transition-state theory on ωB97M-V//r²SCAN+rVV10 gives trihydrido(trimethylamine)aluminium adsorbed on a-SiO₂ with an OH site density of 4.1 sites/nm² (1.45 nm² surface unit cell) (remark: not checked against measurements; one patch of a glass that a learned potential made; the slab has a lower form) an activation energy for molecular desorption from the Arrhenius equation at 250 °C of 1.01 eV, a log10(k_des/s⁻¹) for molecular desorption at 150 °C of 4.8, a log10(k_des/s⁻¹) for molecular desorption at 250 °C of 7.1, a log10(k_des/s⁻¹) for molecular desorption at 350 °C of 8.6 and a log10(k_des/s⁻¹) for molecular desorption at 450 °C of 9.7.